* slab model of the monoclinic ZrO₂ (001) surface (P21/c, free-standing, 6 cation layers), 1 O per face in a 27 Å² surface unit cell, each replaced with 2 F: r²SCAN+rVV10 (remark: not checked against measurements; the k-mesh can miss a band edge) ionization energy averaged over both surfaces 7.63 eV, mean electron affinity of the two faces 3.51 eV, calculated energy band gap (counting any surface states) 4.11 eV
* vacuum-separated Hf₀.₅Zr₀.₅O₂ (101) slab containing 5 cation planes and constructed from the tetragonal structure (space group P42/nmc), Miller indices referred to a 3.6 × 3.6 × 5.2 Å cell, alternating Hf and Zr planes, under -1.5% biaxial strain, clean surfaces: one-shot HSE06 on r²SCAN+rVV10 orbitals and geometries (remark: not checked against measurements; the k-mesh can miss a band edge) ionization energy (IE) of the surface toward which the polarization points 7.98 eV, ionization potential of the negatively polarized surface 8.05 eV, electron affinity E_vac − E_C on the side with positive bound polarization charge 2.30 eV, E_ea (negatively polarised face) 2.36 eV, calculated energy band gap (counting any surface states) 5.68 eV
* vacuum-separated HfO₂ (100) slab containing 8 cation planes and constructed from the tetragonal structure (space group P42/nmc), reference cell for hkl: 3.6 × 3.6 × 5.2 Å, adsorbate loading per face: 1 HF per 37 Å²: HSE06 on r²SCAN+rVV10 geometries (remark: this method missed its lab check; it may have no barrier to the lower form; sensitive to the arrangement of H; only metastable; the k-mesh can miss a band edge) ionisation energy from the bulk band edge (mean of both faces) 8.36 eV